Simulation summary

At the r²SCAN+rVV10 level, tetrakis(ethylmethylamido)hafnium adsorbed on a full inhibitor layer of ethanol (bound by EtOH + OH* → C2H5O* + H2O; 5.9 per nm²) on a-HfO2 (6.7 OH/nm²) (lateral cell area: 1.19 nm²) (remark: crowded by its periodic images; one patch of a glass that a learned potential made) shows a nearest molecule-to-inhibitor H-H distance of 2.14 Å, a h(Hf) of the precursor above the uppermost heavy atom of the unperturbed layer of 1.6 Å and an adsorbate net charge from Bader analysis of 0.01 e.